Computed values

* KSnI3 (space group R-3, #148): r2SCAN magnetic moment 0.00 μ_B/atom
* Ba2FeNbO6 (space group Fm-3m, #225): r²SCAN+U V/N 13.4 Å^3/atom
* LiCoAs (space group P4/nmm, #129): r2SCAN volumetric mass density 5.43 g/cm3, formation energy ΔEcp relative to the most competing phases -8 meV atom⁻¹, DOS at the Fermi level 0.54 per eV per atom
* KNaTl2Te4 (space group I422, #97): r2SCAN theoretical E_gap 0.11 eV
* Cs2NiO2 (space group R-3m): r2SCAN volumetric mass density 3.69 g/cm3, formation energy ΔEcp relative to the most competing phases 42 meV atom⁻¹, cohesive energy (E_coh) 3.60 eV per atom
* Tl6Ni5O2(PO4)4 (space group P-1, #2): r²SCAN+U formation energy per atom -1.73 eV per atom
* Cs2CoO3 (space group Cmcm, #63): r²SCAN+U volumetric mass density 4.61 g/cm3, formation energy ΔEcp relative to the most competing phases 19 meV atom⁻¹
* CsNaSiAs2 (space group Cmme, #67): PBE magnetic moment 0.00 μ_B/atom